Calculated properties

Task: estimate the HSE06-D3(BJ)//r²SCAN+rVV10 result for the etch step (*NH)3SiF + HF(g) + HF(g) → (*NH)2SiF2 + *NH2 + HF(g) (HF breaking the Si-N back bond, with a second HF as the proton's relay; NH in place of three of the site's O neighbours) on α-cristobalite SiO₂(101) with 4.9 ≡Si-OH per nm² (one OH per surface Si bearing it) (simulation cell with a 1.63 nm² cross-section parallel to the surface) (remark: r2SCAN+rVV10 missed its lab check on barriers; a better way to the gas may need less; a higher saddle may lie on the way; the saddle covers only a later part of the step).
Answer: Ea,overall (largest rise from any state to a later one, incl. desorption) 0.67 eV

Task: estimate the BEEF-vdW on rescaled rev-vdW-DF2 geometries result for inward diffusion of S at the N-terminated ε-TaN(10-11) surface (1.2 S atoms/nm², from its most stable site on the surface to that 2.15 to 4.3 Å deep) (remark: not checked against measurements; the saddle leads to a state with a displaced host atom).
Answer: ZPE-uncorrected overall barrier 9.66 eV

Q: What does ωB97M-V//r²SCAN+rVV10 give for the ligand transfer F* + Al(C2H5)3 → C2H5* + AlF(C2H5)2, which hands C2H5 to a top Ga atom (originally bonded to 3 F and 2 O) on fluorinated β-Ga₂O₃(010) with 11.6 F/nm² (simulation cell with a 1.37 nm² cross-section parallel to the surface) (remark: r2SCAN+rVV10 missed its lab check on barriers; a more strongly bound state lies off this path; the saddle may be that of another motion; the surface is metastable, as it has a lower form)?
A: The Ea,overall (largest rise from any state to a later one, incl. desorption) is 1.88 eV.

Task: estimate the rev-vdW-DF2 result for outward diffusion of B at the Mo(111) surface (1.9 B atoms/nm², from its most stable site up to 2.15 Å deep to that on the surface) (remark: not checked against measurements; a host atom moved far off its site; a whole plane shifted sideways, so it may depend on the slab's size).
Answer: ZPE-uncorrected overall barrier 1.50 eV, ZPE(TS) − ZPE(IS) 0.01 eV and prefactor of the rate constant at 300 °C 3e+12 s⁻¹

Q: What does HSE06-D3(BJ)//r²SCAN+rVV10 give for the etch step *Hf + *OH + HF(g) + HF(g) → *Hf-F + HF(g) + H2O(g) (HF turning OH into H2O, with a second HF as the proton's relay) on a-HfO₂ with 6.7 OH/nm² (simulation cell with a 1.19 nm² cross-section parallel to the surface) (remark: not checked against measurements; a better way to the gas may need less; no saddle was found; one patch of a glass that a learned potential made; the barrier from the intact adsorbed state is unknown)?
A: The Ea,overall (largest rise from any state to a later one, incl. desorption) is 1.87 eV.

Task: estimate the ωB97M-V//r²SCAN+rVV10 result for the ligand transfer F* + BCl3 → Cl* + BFCl2, which hands Cl to a top La atom (originally bonded to 9 F) on LaF₃(0001) slab (simulation cell with a 1.33 nm² cross-section parallel to the surface) (remark: r2SCAN+rVV10 missed its lab check on barriers; a more strongly bound state lies off this path).
Answer: Ea,overall (largest rise from any state to a later one, incl. desorption) 0.57 eV

Q: What does rev-vdW-DF2//r²SCAN+rVV10 give for the etch step *RuCl3 + *Cl → RuCl4(g) (the Ru is an adatom, and takes Cl from the terrace) on RuAl(110) with a terrace Cl coverage of 4.0 nm⁻² (simulation cell with a 1.00 nm² cross-section parallel to the surface) (remark: not checked against measurements; a structure isn't fully relaxed; its electronic state is in doubt; r2SCAN+rVV10's magnetism here may be an artefact; the open-shell product is less sure)?
A: The Ea,overall (largest rise from any state to a later one, incl. desorption) is 5.97 eV.

Task: estimate the BEEF-vdW on rescaled rev-vdW-DF2 geometries result for diffusion of subsurface F toward the Si-terminated IrSi(011) surface (b<a<c axes, F at 1.3 atoms per nm², from the minimum-energy site in the 0–2.15 Å depth range to the minimum-energy site at the surface) (remark: not checked against measurements; a host atom moved far off its site; the saddle leads to a state with a displaced host atom).
Answer: ZPE-uncorrected overall barrier 1.42 eV

Task: estimate the RPBE on rescaled rev-vdW-DF2 geometries result for inward diffusion of O at the stepped Ru(10-15) surface (the most weakly bound atom of an adsorbed layer of 4.9 O atoms/nm² (5 per cell), with the others left on the surface, from its most stable site on the surface to that up to 2.15 Å deep) (remark: not checked against measurements).
Answer: ZPE-uncorrected overall barrier 2.16 eV

Task: estimate the RPBE on rescaled rev-vdW-DF2 geometries result for outward diffusion of S at the Pd(111) surface (1.7 S atoms/nm², from its most stable site 2.15 to 4.3 Å deep to that up to 2.15 Å deep) (remark: not checked against measurements; the saddle leads to a state with a displaced host atom).
Answer: ZPE-uncorrected overall barrier 0.63 eV

Q: What does rev-vdW-DF2//r²SCAN+rVV10 give for the reaction B2H6(g) → BH3* + BH3(g) (dissociative adsorption; one BH3 stays on the Si atom) at the two atoms of one dimer (bare Si and bare Ge) on otherwise H-passivated Si(001)-2×1 surface (cell cross-section 2.36 nm² parallel to the surface) (remark: r2SCAN+rVV10 missed its lab check on barriers; a lower path may exist; no saddle was found; the path ends above the lowest product, and the step's own rise may be far lower)?
A: The Ea,overall incl. desorption (largest energy increase from any state to a later one) is 1.08 eV.

Q: What does r²SCAN+rVV10 on rescaled rev-vdW-DF2 geometries give for outward H transport at the MnP-type RhSi(011) surface terminated by Si (axes b < a < c, weakest-bound atom of a 10.1 H atoms/nm² adlayer (8 per cell), rest left on the surface, from its most stable site within 2.15 Å below the surface to its most stable surface site) (remark: not checked against measurements)?
A: The ZPE-uncorrected overall barrier is 0.12 eV.

Q: What does rev-vdW-DF2//r²SCAN+rVV10 give for the ligand transfer F* + HCOOH → HCOO* + HF, which hands HCOO to a top In atom (originally bonded to 6 F) on InF₃(011̄2) slab (simulation cell with a 1.17 nm² cross-section parallel to the surface) (remark: r2SCAN+rVV10 missed its lab check on barriers; a lower path may exist; the barrier may be largely the molecule's release from another site; the product has a lower form)?
A: The Ea,overall (largest rise from any state to a later one, incl. desorption) is 1.12 eV.

Task: estimate the r²SCAN+rVV10 on rescaled rev-vdW-DF2 geometries result for N diffusion toward the bulk at the Si-terminated ZrSi₂(021) surface (axes c < a < b, the most weakly bound atom of an adsorbed layer of 4.9 N atoms/nm² (3 per cell), with the others left on the surface, from its most stable site up to 2.58 Å deep to that 2.58 to 5.16 Å deep) (remark: not checked against measurements; a lower route may have been missed).
Answer: ZPE-uncorrected overall barrier 2.50 eV

Task: estimate the r²SCAN+rVV10 on rescaled rev-vdW-DF2 geometries result for diffusion of subsurface F toward the Al-terminated NiAl(100) surface (fluorine at 1.5 atoms per nm², moving from its lowest energy minimum at depths of 2.15 to 4.3 Å to its lowest at depths up to 2.15 Å) (remark: not checked against measurements).
Answer: ZPE-uncorrected overall barrier 0.15 eV

Q: What does r²SCAN+rVV10 on rescaled rev-vdW-DF2 geometries give for F diffusion toward the bulk at the Sc-terminated ScSi(010) surface (cell axes with c < a < b, adsorbed F at 5.2 nm⁻² (3/cell), least-bound atom only, rest left on the surface, inward from its best surface site to its best site in the top 2.15 Å) (remark: not checked against measurements; a lower route may have been missed; the saddle leads to a state with another adatom moved)?
A: The ZPE-uncorrected overall barrier is 3.10 eV.

Task: estimate the rev-vdW-DF2 result for inward diffusion of O at the Si-terminated PtSi(011) surface (axes b < a < c, 1.3 O atoms/nm², from its most stable site on the surface to that up to 2.37 Å deep) (remark: not checked against measurements; metastable, as a structure with a displaced host atom lies lower; the saddle leads to a state with a displaced host atom).
Answer: ZPE-uncorrected overall barrier 2.61 eV, ZPE(TS) − ZPE(IS) 0 eV and prefactor of the rate constant at 300 °C 1.4e+12 s⁻¹

Q: What does rev-vdW-DF2 give for outward B diffusion at the (111) surface of ferromagnetic Ni (initial state: most stable subsurface site down to 2.15 Å, final state: most stable surface site, 2.1 B atoms nm⁻²) (remark: not checked against measurements)?
A: The ZPE-uncorrected overall barrier is 1.49 eV, the ZPE(TS) − ZPE(IS) is -0.04 eV and the prefactor of the rate constant at 300 °C is 1.2e+13 s⁻¹.

Task: estimate the RPBE//r²SCAN+rVV10 result for the etch step (*Si)SiF3 + F(g) → *Si• + SiF4(g) (F• breaking the last Si-Si back bond) on Si(111), with one H on each top Si atom (1.15 nm² cell) (remark: r2SCAN+rVV10 missed its lab check on barriers; its electronic state is in doubt; no saddle was found; semilocal DFT tends to lower or remove radicals' barriers).
Answer: Ea,overall (largest rise from any state to a later one, incl. desorption) 0.00 eV

Q: What does RPBE on rescaled rev-vdW-DF2 geometries give for outward migration of O at the Si-terminated (021) surface of C49-TiSi₂ (axes a < c < b, 1.2 O atoms/nm², from its most stable site 2.37 to 4.73 Å deep to that up to 2.37 Å deep) (remark: not checked against measurements; the real surface would probably be partly covered by its own adatoms)?
A: The ZPE-uncorrected overall barrier is 0.39 eV.

Q: What does BEEF-vdW on rescaled rev-vdW-DF2 geometries give for inward diffusion of Si at the Al-terminated γ-TiAl(110) surface (indices of the four-atom cell, 1.5 Si atoms/nm², from its most stable site on the surface to that up to 2.15 Å deep) (remark: not checked against measurements; metastable, as a structure with a displaced host atom lies lower; a whole plane shifted sideways, so it may depend on the slab's size; a lower route may have been missed; the saddle leads to a state with a displaced host atom)?
A: The ZPE-uncorrected overall barrier is 1.95 eV.

Q: What does r²SCAN+rVV10 give for the ligand transfer F* + Si(CH3)4 → CH3* + SiF(CH3)3, which hands CH3 to a top Ga atom (originally bonded to 5 F) on amorphous form of GaF₃ (simulation cell with a 1.39 nm² cross-section parallel to the surface) (remark: this method missed its lab check on barriers; one site of one small amorphous model; the product has a lower form)?
A: The Ea,overall (largest rise from any state to a later one, incl. desorption) is 1.40 eV.

Q: What does RPBE on rescaled rev-vdW-DF2 geometries give for inward diffusion of F at the Si/Ti-terminated Ti5Si3(0001) surface (2.1 F atoms/nm², from its most stable site up to 2.15 Å deep to that 2.15 to 4.3 Å deep) (remark: not checked against measurements; not fully relaxed)?
A: The ZPE-uncorrected overall barrier is 1.51 eV.

Q: What does rev-vdW-DF2 give for F migration at Rh(100) (toward the bulk) (10.4 F/nm² (6/cell), weakest-bound adatom, surface → subsurface (≤ 2.15 Å deep), most stable site of each, rest on the surface) (remark: not checked against measurements; the saddle leads to a state with another adatom moved)?
A: The ZPE-uncorrected overall barrier is 2.72 eV.

Q: What does HSE06-D3(BJ)//r²SCAN+rVV10 give for the reaction O-H* + TiCp(NMe2)3 → O-Ti(C5H5)(NMe2)2* + HNMe2 (first ligand exchange) on hydroxylated α-Al₂O₃ (0001) with a bridging OH density of 15.3 nm⁻² (calculated in a cell of 1.37 square nanometers) (remark: r2SCAN+rVV10 missed its lab check on barriers; a lower path may exist; includes a rearrangement after desorption)?
A: The overall ΔE‡ including the desorption step (greatest rise from any state to any that follows it) is 1.56 eV.